Calculated properties

According to Boltzmann equation in r²SCAN+U, with Mg's mass set to 58.7, the magnesium nickel oxide MgNiO2 (P4/mmm, #123) (temperature: 300, grain: 20, mass of: Mg, mass: 58.7) (remark: without scattering by spins) has a directionally averaged κL at 300 K from the r2SCAN+U phonon BTE with one element's mass altered of 38.26 W/m·K, a phonon thermal conductivity κph in the best heat-conducting direction at 300 K with the mass of one atomic species altered (Boltzmann transport, r2SCAN with a Hubbard U correction) of 39.65 W/m·K, a r2SCAN+U BTE phonon thermal conductivity κph in the direction of poorest heat conduction at 300 K, with one element's atomic mass changed of 35.47 W/m·K, a r²SCAN+U Boltzmann-transport phonon thermal conductivity anisotropy factor (maximum/minimum) at 300 K with one element's atomic mass altered of 1.12, an average κL without isotope scattering at 300 K (r2SCAN+U BTE, one element's mass changed) of 39.79 W/m·K and a κ_lat(300 K) along the a axis from the BTE with r2SCAN+U force constants and mass substitution on one element of 39.65 W/m·K. At the Boltzmann equation in r²SCAN+U, with Ca's mass set to 200 level, the calcium copper oxide CaCu2O4 (I41/a, #88) (temperature: 300, grain: 50, mass of: Ca, mass: 200.0) shows a directionally averaged κL at 300 K from the r2SCAN+U phonon BTE with one element's mass altered of 10.74 W/m·K, a phonon thermal conductivity κph in the best heat-conducting direction at 300 K with the mass of one atomic species altered (Boltzmann transport, r2SCAN with a Hubbard U correction) of 12.18 W/m·K, a r2SCAN+U BTE phonon thermal conductivity κph in the direction of poorest heat conduction at 300 K, with one element's atomic mass changed of 10.01 W/m·K, a r²SCAN+U Boltzmann-transport phonon thermal conductivity anisotropy factor (maximum/minimum) at 300 K with one element's atomic mass altered of 1.22, an average κL without isotope scattering at 300 K (r2SCAN+U BTE, one element's mass changed) of 10.94 W/m·K and a mean fractional linewidth ⟨Γ/ω⟩ at T = 300 K from the phonon BTE (r2SCAN+U, one element assigned a different mass) of 1.14 %.